Task: estimate the r2SCAN result for SrO<sub>4</sub> (#10).
Answer: E<sub>f</sub> -1.0 eV per atom